DFT results

regular germanium-germanium bond with extra hydrogen close to the interface between GeO₂ and Ge(001) (model 2), 0.0 Å into the Ge from interface 1 by HSE06 (remark: one site in one model; one charge is only metastable; the passivant doesn't stay bonded at the defect; this method missed its lab check) → transition level above valence band of Ge (+1/0) 1.74 eV, transition level above valence band of Ge (+1/-1) 0.93 eV